crystal & case & theory & quadrupole coupling eQVzz/h of ⁶⁹Ga [MHz] & net spin on the atom (in its Voronoi cell) [electrons] \\
\hline
wurtzite gallium nitride & O–vacancy complex (O(N)–V(N)), charge +1, spin 1/2, about Cs symmetry, nucleus: Ga with 2 N at 1.96 Å and 1 O at 2.10 Å, with the most spin & PBEsol on HSE06 geometries & 45.0 & 0.195 \\